First-principles data

crystal	case	functional	remark	result
formation of As(OH)3 and Si(OH)4 from H2O and Si(OH)3(OAs(OH)2) in an aqueous medium	in pure water, 1 M undissociated molecules, continuum solvation only	ωB97M-V/C-PCM//B3LYP-D4	checked against only a few measurements	reaction Gibbs energy Δ_rG at 25 °C -6.6 kJ/mol
formation of NH3 and InCl2(OH)(H2O) from H2O and InCl2(NH2)(H2O) in aqueous solution	in pure water, 1 M undissociated molecules, continuum solvation only	PBE0-D3(BJ)/SMD//B3LYP-D4	checked against only a few measurements	reaction Gibbs energy Δ_rG at 25 °C 46.8 kJ/mol
the aqueous reaction Cl2 + SiH2(SiH3)2 → HCl + SiHCl(SiH3)2	undissociated molecules at 1 mol/L in pure water, no explicit solvent	DLPNO-CCSD(T)/CBS//B3LYP-D4 plus ωB97M-V/SMD solvation	checked against only a few measurements	reaction Gibbs energy Δ_rG at 25 °C -270.3 kJ/mol
formation of SiF3(GeH3) and H2 from HF and SiHF2(GeH3) in aqueous solution	in pure water, 1 M undissociated molecules, continuum solvation only	DLPNO-CCSD(T)/CBS//B3LYP-D4 plus ωB97M-V/SMD solvation	checked against only a few measurements; the continuum hydrates HF too weakly	reaction Gibbs energy Δ_rG at 25 °C -121.1 kJ/mol
the aqueous reaction NH3 + Si(OH)(SiH3)3 → Si(OH)(NH2)(SiH3)2 + SiH4	undissociated molecules at 1 mol/L in pure water, no explicit solvent	DLPNO-CCSD(T)/CBS//B3LYP-D4 plus ωB97M-V/SMD solvation	checked against only a few measurements	reaction Gibbs energy Δ_rG at 25 °C -54.9 kJ/mol
the aqueous reaction H3PO4 + In(OH)2(SbH2)(H2O) → P(O)(OH)2(OIn(OH)2(H2O)) + SbH3	undissociated molecules at 1 mol/L in pure water, no explicit solvent	DLPNO-CCSD(T)/CBS//B3LYP-D4 plus ωB97M-V/SMD solvation	checked against only a few measurements	reaction Gibbs energy Δ_rG at 25 °C 10.4 kJ/mol
formation of SiH3(NH2) and B(OH)3 from H2O and B(OH)2(NHSiH3) in aqueous solution	in pure water, 1 M undissociated molecules, continuum solvation only	ωB97M-V/SMD//B3LYP-D4	checked against only a few measurements	reaction Gibbs energy Δ_rG at 25 °C -26.4 kJ/mol; electronic energy of reaction -13.0 kJ/mol
aqueous reaction that forms 2 mol of Ti(OH)3(NH2) from 1 mol each of NH3 and Ti(OH)3(NHTi(OH)3)	in pure water, 1 M undissociated molecules, continuum solvation only	DLPNO-CCSD(T)/CBS//B3LYP-D4 plus ωB97M-V/SMD solvation	checked against only a few measurements	reaction Gibbs energy Δ_rG at 25 °C -88.4 kJ/mol
aqueous reaction H2O + H16Si10 (SMILES [SiH2]1[SiH]2[SiH2][SiH]3[SiH2][SiH]1[SiH2][SiH]([SiH2]2)[SiH2]3) → H16OSi10 (SMILES O[SiH]1[SiH]2[SiH2][SiH]3[SiH2][SiH]([SiH2]2)[SiH2][SiH]1[SiH2]3) + H2	in pure water, 1 M undissociated molecules, continuum solvation only	ωB97M-V/C-PCM//B3LYP-D4	checked against only a few measurements	reaction Gibbs energy Δ_rG at 25 °C -51.5 kJ/mol
formation of HF and Si(OH)2(OSiH3)2 from H2O and SiF(OH)(OSiH3)2 in aqueous solution	in pure water, 1 M undissociated molecules, continuum solvation only	ωB97M-V/SMD//B3LYP-D4	checked against only a few measurements; the continuum hydrates HF too weakly	reaction Gibbs energy Δ_rG at 25 °C 30.9 kJ/mol; electronic energy of reaction 40.3 kJ/mol
reaction producing Ga(OH)2(OOH)(H2O) plus Ga(OH)2(NH2)(H2O) from Ga(OH)2(NHGa(OH)2(H2O))(H2O) and H2O2 in aqueous medium	in pure water, 1 M undissociated molecules, continuum solvation only	ωB97M-V/C-PCM//B3LYP-D4	checked against only a few measurements	reaction Gibbs energy Δ_rG at 25 °C 6.5 kJ/mol
formation of CH3COOH and Si(OH)3(OCH3) from CH3C(O)OOH and Si(OH)3(CH3) in aqueous solution	in pure water, 1 M undissociated molecules, continuum solvation only	LC-ωPBE-D3(BJ)/SMD//B3LYP-D4	checked against only a few measurements	reaction Gibbs energy Δ_rG at 25 °C -329.8 kJ/mol
reaction producing Zn(OH)(OOH)(H2O)2 plus Ga(OH)3(H2O) from Zn(OH)(OGa(OH)2(H2O))(H2O)2 and H2O2 in aqueous medium	in pure water, 1 M undissociated molecules, continuum solvation only	PBE0-D3(BJ)/SMD//B3LYP-D4	checked against only a few measurements	reaction Gibbs energy Δ_rG at 25 °C 74.4 kJ/mol
the aqueous reaction HF + Si(OH)3(OBF(OH)) → BF2(OH) + Si(OH)4	undissociated molecules at 1 mol/L in pure water, no explicit solvent	ωB97M-V/SMD//B3LYP-D4	ωB97M-V favors borates' fluorination far too much, to judge by measurements; the continuum hydrates HF too weakly	reaction Gibbs energy Δ_rG at 25 °C -17.8 kJ/mol; electronic energy of reaction -8.6 kJ/mol
formation of Si(OH)(ONH2)(OSiH3)2 and SiH3(OH) from NH2OH and Si(OH)(OSiH3)3 in aqueous solution	in pure water, 1 M undissociated molecules, continuum solvation only	ωB97M-V/C-PCM//B3LYP-D4	checked against only a few measurements	reaction Gibbs energy Δ_rG at 25 °C 19.9 kJ/mol
the aqueous reaction H2O + Si(OH)3(OSiF2(OH)) → SiF2(OH)2 + Si(OH)4	undissociated molecules at 1 mol/L in pure water, no explicit solvent	r2SCAN-D4/SMD//B3LYP-D4	checked against only a few measurements	reaction Gibbs energy Δ_rG at 25 °C -2.9 kJ/mol
aqueous substitution reaction between H3PO4 and SiF3(OB(OH)2) yielding SiF3(OP(O)(OH)2) and B(OH)3	in pure water, 1 M undissociated molecules, continuum solvation only	ωB97M-V/C-PCM//B3LYP-D4	checked against only a few measurements	reaction Gibbs energy Δ_rG at 25 °C 11.2 kJ/mol
aqueous substitution reaction between H2SO4 and Sn(OH)3(OSn(OH)3) yielding Sn(OH)3(OS(O)2(OH)) and Sn(OH)4	in pure water, 1 M undissociated molecules, continuum solvation only	LC-ωPBE-D3(BJ)/SMD//B3LYP-D4	checked against only a few measurements	reaction Gibbs energy Δ_rG at 25 °C -23.5 kJ/mol
formation of H2O and Si(OH)3(OSnH3) from H2O2 and Si(OH)3(SnH3) in aqueous solution	in pure water, 1 M undissociated molecules, continuum solvation only	LC-ωPBE-D3(BJ)/SMD//B3LYP-D4	checked against only a few measurements	reaction Gibbs energy Δ_rG at 25 °C -464.8 kJ/mol
the aqueous reaction HBr + In(OH)2(NH2)(H2O) → NH3 + InBr(OH)2(H2O)	undissociated molecules at 1 mol/L in pure water, no explicit solvent	LC-ωPBE-D3(BJ)/SMD//B3LYP-D4	checked against only a few measurements	reaction Gibbs energy Δ_rG at 25 °C -62.2 kJ/mol
aqueous substitution reaction between H3PO4 and Sn(OH)3(OGa(OH)2(H2O)) yielding Sn(OH)3(OP(O)(OH)2) and Ga(OH)3(H2O)	in pure water, 1 M undissociated molecules, continuum solvation only	ωB97M-V/SMD//B3LYP-D4	checked against only a few measurements	reaction Gibbs energy Δ_rG at 25 °C -6.1 kJ/mol; electronic energy of reaction 3.6 kJ/mol
formation of CH3COOH and SiH3(OGeH3) from CH3C(O)OOH and SiH3(GeH3) in aqueous solution	in pure water, 1 M undissociated molecules, continuum solvation only	ωB97M-V/SMD//B3LYP-D4	checked against only a few measurements	reaction Gibbs energy Δ_rG at 25 °C -430.6 kJ/mol; electronic energy of reaction -435.8 kJ/mol
the aqueous reaction SiF(OSiH3)3 + H2SO4 → SiF(OSiH3)2(OS(O)2(OH)) + SiH3(OH)	undissociated molecules at 1 mol/L in pure water, no explicit solvent	r2SCAN-D4/SMD//B3LYP-D4	checked against only a few measurements	reaction Gibbs energy Δ_rG at 25 °C 33.0 kJ/mol
aqueous reaction H2O2 + H16Si10 (SMILES [SiH2]1[SiH]2[SiH2][SiH]3[SiH2][SiH]1[SiH2][SiH]([SiH2]2)[SiH2]3) → H2O + H16OSi10 (SMILES O[Si]12[SiH2][SiH]3[SiH2][SiH]([SiH2][SiH]([SiH2]3)[SiH2]1)[SiH2]2)	in pure water, 1 M undissociated molecules, continuum solvation only	LC-ωPBE-D3(BJ)/SMD//B3LYP-D4	checked against only a few measurements	reaction Gibbs energy Δ_rG at 25 °C -395.0 kJ/mol